Task: estimate the DD-r2SCAN result for a Cr-for-Ti substitution (Cr(Ti)) in rutile (TiO2) (net magnetization 0 μB (q = +2), 1 μB (q = +1)) (remark: a lower electronic state was found; depends on the cell's size; the host also self-traps holes; such values missed their lab check).
Answer: vertical photoionization energy (hole release from charge +2) 1.61 eV

Q: What does HISS give for a Br-for-O substitution (Br(O)) in beta-Ga2O3 (C2/m, No. 12) (oxygen site having 3 gallium neighbours, mean distance 1.91 Å, excess of spin-up over spin-down worth 0 μB at charge +3 and 1 μB at charge +2) (remark: one charge is never the lowest (negative U); such values missed their lab check)?
A: The relaxation energy (charge +2, from the geometry of charge +3) is 3.02 eV.

Task: estimate the rev-vdW-DF2 result for an ordered monolayer of the amine C10H6F17N (R-NH2 → RNH2*, R = 1H,1H,2H,2H-perfluorodecyl) on bare m-ZrO2(-111) surface (3.38 molecules/nm², 3 per cell) (remark: this kind of calculation missed its lab check).
Answer: monolayer thickness (from the uncoated surface's top atom to the molecules', not counting H) 12.6 Å

Task: estimate the r2SCAN+rVV10//rev-vdW-DF2 result for CH2CHCH2 adsorbed on Si-terminated NiSi2(111) precovered with 15.6 Ni per nm² (1.15 nm² cell) (remark: the same calculation in rev-vdW-DF2 missed its lab check on clean surfaces).
Answer: formation energy (against CH4(g) and H2(g)) 2.50 eV and change in adsorption energy from the clean surface (positive if weaker) 0.08 eV